Ni2B2ClF9 (P1, No. 1) (well-separated dopants) was studied in PBEsol+DMFT (remark: not the ground state), where its largest paramagnetic-state d-shell local moment at long times equals 1.936 μB and its largest instantaneous d-shell moment m_inst equals 1.952 μB.
ZrCo6Si6 (P6/mmm) was studied in GGA-PBEsol, where its lattice parameter a equals 4.847 Å, its lattice constant c equals 7.479 Å, its mass density equals 6.692 g/cm3, its average nearest-neighbor distance ⟨d_NN⟩ equals 2.351 Å and its mean interatomic distance between cobalt and its 10 nearest neighbouring atoms equals 2.408 Å.
Within r2SCAN meta-GGA, a (001)-oriented surface of Co-Pt-Ni compound CoPt5Ni6 (Immm, No. 71) (d_slab = 5.6 Å) is found to have an electronic density of states near the Fermi level (within about 0.2 eV) of 1.195 states/eV per atom, a degree of spin polarisation around E_F of -69.74 % and a largest atomic spin magnetic moment of 2.219 μB.
Within PET-OMat-S (machine-learned potential), Fe3Ga2 (R-3m) is found to have a K_0 of 116 GPa.
Within SevenNet-l3i5 (machine-learned potential), the barium tin sulfide BaSnS3 (Pm-3m, No. 221) is found to have a mean atomic volume of 27 A^3/atom.
Substitutional Mg on the Sc site (MgSc) in Sc-Pt-Ga compound ScPtGa (P-6m2, No. 187) (1 in every 12 substituted) was studied in r²SCAN+SOC (remark: doubtful: it includes the strain energy of another functional's geometry), where its substitution energy equals 1.3 eV.
the yttrium molybdenum oxide Y3MoO6 (R-3, No. 148) was studied in PET-OMat-S (machine-learned potential), where its c44 equals 58.90 GPa and its Poisson's ratio (Hill) equals 0.320.
Within SevenNet-l3i5 (machine-learned potential), a (010)-oriented surface of Cr-Rh compound CrRh5 (Cmmm, No. 65) (d_slab = 16.8 Å) is found to have a surface energy σ of 2.1 J/m^2.
Within BEEF-vdW, substitutional Mg on the Ag site (MgAg) (13-fold site) in Ag-Cu compound Ag2Cu3 (P4/nmm, No. 129) (1 in every 16 substituted) is found to have an electronic density of states near the Fermi level (within about 0.4 eV) of 0.303 states/eV per atom.
Within MS0, a (11-20)-oriented surface of Rh-Al compound RhAl3 (P6_3/mmc, No. 194) (d_slab = 8.5 Å) (remark: doubtful: it includes the strain energy of another functional's geometry) is found to have a surface energy σ of 1.4 J/m^2.
Within r2SCAN meta-GGA, a film with its surfaces parallel to the (001) planes of germanium ditelluride (GeTe2) (approximately 12 Å thick) is found to have an E_vac − E_CBM of 4.8 eV.
Within HSE06 hybrid DFT, the Ti-Sn-Pt compound Ti6Sn2Pt (P-62m, No. 189) is found to have an electronic density of states near the Fermi level (within about 0.4 eV) of 0.670 states/eV per atom.
A (010)-oriented surface of Eu-Ir-Sn compound EuIrSn2 (Cmcm, No. 63) (d_slab = 11.0 Å) was studied in r2SCAN meta-GGA, where its computed energy band gap equals 0.0 eV.
A nanosheet of zirconium tin selenide ZrSnSe4 (P2_1/m, No. 11) (layer number N = 1) was studied in r²SCAN+rVV10 (remark: doubtful: it includes the strain energy of another functional's geometry), where its ΔE_f equals -0.9 eV per atom.
The (100) surface of Sc2Se2Te (Immm) (5.9 Å film) was studied in HSE06 hybrid DFT, where its E_vac − E_CBM equals 4.2 eV.
Re substituting for Li (3-fold site) in Li2O (Pnma) (12.5% Re) was studied in r2SCAN meta-GGA (remark: doubtful: the moment doesn't fit the electron count, so bands are partly filled on this k-mesh), where its M_tot per cell equals 0.778 μB and its largest atomic spin magnetic moment equals 0.469 μB.
the tantalum iridium germanide TaIrGe (P-43m, No. 215) was studied in GGA-PBEsol, where its ΔE_f equals -0.3 eV per atom.
Within GGA-PBEsol, a (11-20)-oriented surface of Ir-Pd compound IrPd5 (P-6m2, No. 187) (d_slab = 5.5 Å) is found to have an electronic density of states near the Fermi level (within about 0.2 eV) of 2.015 states/eV per atom.
Within GGA-PBEsol, a neutral vacancy on the Al sublattice (VAl) in manganese aluminum germanide (MnAlGe) (Pnma, No. 62) (24 atoms per supercell, pure elements as reference) (remark: doubtful) is found to have a formation enthalpy of 2.2 eV.
Within HSE06 hybrid DFT, the (11-20) surface of InGa4AsSb4 (R3m) (4.3 Å film) is found to have a computed smallest direct gap of 1.914 eV.
Within HSE06 hybrid DFT, a (001)-oriented surface of scandium cobalt tin germanide ScCo4Sn2Ge4 (I-42m, No. 121) (d_slab = 12.4 Å) is found to have an electronic density of states near the Fermi level (within about 0.2 eV) of 0.342 states/eV per atom.
the titanium manganese antimonide TiMn2Sb (Fm-3m, No. 225) was studied in GGA-PBEsol, where its mean atomic volume equals 13 A^3/atom.
Ta3Pd (Cmmm) was studied in EAM (force field) (remark: doubtful: it relaxed to a cell whose proportions differ from the given one's by over 8%), where its lowest zone-center optical phonon frequency (negative if imaginary) equals 41.36 cm-1.
Within DFT-LDA, a (0001)-oriented surface of Ir-Rh compound Ir7Rh2 (P-31m, No. 162) (d_slab = 13.2 Å) (remark: doubtful: it includes the strain energy of another functional's geometry) is found to have a surface energy σ of 3.2 J/m^2.
Within GGA-PBEsol, a neutral vacancy on the O sublattice (VO) (site 4 of 4) in strontium niobium titanium oxide Sr3NbTi2O9 (Cmmm, No. 65) (30 atoms/cell) is found to have an electronic density of states near the Fermi level (within about 0.4 eV) of 0.285 states/eV per atom.
Within r2SCAN meta-GGA, the yttrium tungsten nitride YWN3 (C2/m, No. 12) is found to have an effective mass of electrons of 0.47 m0.
Within PBEsol+D3(BJ), a (0001)-oriented surface of copper germanide (Cu3Ge) (P6_3/mmc, No. 194) (d_slab = 12.5 Å) (remark: doubtful: it includes the strain energy of another functional's geometry) is found to have a surface energy σ of 2.0 J/m^2.
Within PET-OMAD-S (machine-learned potential), a neutral Zr antisite on the Nb site (ZrNb) in zirconium niobium oxide ZrNbO4 (C2/m, No. 12) (36 atoms per supercell, pure elements as reference) is found to have a formation enthalpy of -2.4 eV.
Within GAM, TaNbFe2Co2Ga2 (P-4m2) is found to have an electronic density of states near the Fermi level (within about 0.4 eV) of 0.660 states/eV per atom, a degree of spin polarisation around E_F of 39.88 % and a largest atomic spin magnetic moment of 0.681 μB.
Within MS-PBEl, the In3Al2PSb4 (010) surface (Cm, No. 8) (d_slab = 8.8 Å) (remark: doubtful: it includes the strain energy of another functional's geometry) is found to have a surface energy σ of 0.4 J/m^2.
Substitutional Sn on the Hf site (SnHf) in OII-hafnium oxide (1 in every 8 substituted) was studied in r2SCAN meta-GGA (remark: doubtful), where its substitution energy equals 6.5 eV.
Substitutional Nb on the Ni site (NbNi) in Ni-In compound Ni2In3 (P-3m1, No. 164) (1 in every 12 substituted) was studied in r2SCAN meta-GGA, where its electronic density of states near the Fermi level (within about 0.4 eV) equals 0.412 states/eV per atom.